Computed values

crystal	space group	method	result
NaN3	C2/m	r²SCAN+rVV10	calculated min. direct gap 4.96 eV
RbTlO₂	#166	PBE	shear modulus of elasticity 22 GPa; elastic modulus 60 GPa